monoclinic Ca2Au3Sn2 in C2/m, neutral missing Ca atom (V(Ca)) (next to 6 Au, 2 Ca and 6 Sn), 42 atoms per supercell, pure elements as reference | HSE06 hybrid DFT (remark: doubtful: it includes the strain energy of another functional's geometry) | defect formation energy: 3.08 eV
Ta4WC5 in C2/m, (100) surface, 18.0 Å film | HSE06 hybrid DFT | vacuum work function: 4.22 eV
tetragonal Ge3Si2C (100) surface in I-4m2, d_slab = 5.5 Å, hydrogen termination | r2SCAN meta-GGA | EA: 3.59 eV
monoclinic Au8InSn2 (001) surface in C2/m, 6.4 Å slab | HSE06 hybrid DFT | vacuum work function: 4.42 eV
tetragonal LaRuIrP2 (100) surface in P4/nmm, 6.3 Å slab | vdW-DF-C09 (remark: doubtful: it includes the strain energy of another functional's geometry) | γ_surf: 1.96 J m-2
trigonal SrFeCr2O8 in P-3, substitutional F on the O site (F(O)) (1-fold site), 1/24 substitution | HSE06 hybrid DFT | electronic DOS in a window of about ±0.4 eV centered on the Fermi energy: 0.097 states/eV per atom | spin polarisation of the electronic states near the Fermi level: -100 % | total spin moment ms of the cell: 15 μB | largest atomic spin magnetic moment: 4.079 μB
monoclinic Mo2ReS5Te in Cm, 2D form, 2-layer | r2SCAN+D3(BJ)-ATM+SOC | calculated band gap: 0.00 eV
ScGeSe3 in Cmc21 | r2SCAN+rVV10 | average volume per atom: 23.9 Å^3/atom
W2Mo4C5Si in P3m1 | DFT (PBEsol) | electronic DOS in a window of about ±0.4 eV centered on the Fermi energy: 0.348 states/eV per atom | Voigt–Reuss–Hill shear modulus: 213.0 GPa | VRH Young's modulus: 529.3 GPa | elastic stiffness constant C11: 562.9 GPa | elastic stiffness constant C12: 223.2 GPa | elastic stiffness constant C13: 203.7 GPa
tetragonal In8Se (100) surface in I4/mmm, 11.3 Å slab | DFT (PBEsol) | calculated band gap: 0.00 eV
tetragonal SrCaCuSb in I-4m2 | DFT-LDA (remark: doubtful: the gap is so narrow that the bands may be crossed or inverted) | calculated band gap: 0.10 eV
monoclinic Zr3InC in C2/m, neutral missing Zr atom (V(Zr)) (14-fold site), simulation box of 30 atoms | DFT (PBEsol) | electronic DOS in a window of about ±0.4 eV centered on the Fermi energy: 0.629 states/eV per atom
orthorhombic ordered Sr0.5Ca0.5Ga (110) surface in Amm2, 9.1 Å slab | HSE06 hybrid DFT (remark: doubtful: it includes the strain energy of another functional's geometry) | γ_surf: 0.66 J m-2
Sc3Ni4P4 in C2/m | DFT (PBEsol) | electronic DOS in a window of about ±0.4 eV centered on the Fermi energy: 0.364 states/eV per atom
pyrite-type SnO2 in Pa-3, Si substituting for O, 12.5% Si | SCAN+rVV10 | calculated largest Eg near the Fermi energy: 0.820 eV | calculated highest occupied to lowest unoccupied eigenvalue gap: 0.149 eV; vs experiment: SnO2 (P42/mnm): band gap = 3.5 eV (n-type electrode)
rhombohedral NaBS2 in R-3c, substitutional Pb on the Na site (Pb(Na)), x_Pb = 16.7% | DFT (PBEsol) | total spin moment ms of the cell: 0.999 μB | largest atomic spin magnetic moment: 0.084 μB